Computed values

Calculations on C12H8CdN2O5 (#2) with r²SCAN+rVV10 shifted to the HSE06 gap yield a refractive index at 589 nm (nearly perpendicular to the bc plane) of 1.64, a refractive index at 589 nm (at 32° from c) of 1.96 and a refractive index at 589 nm (at 47° from b) of 2.14.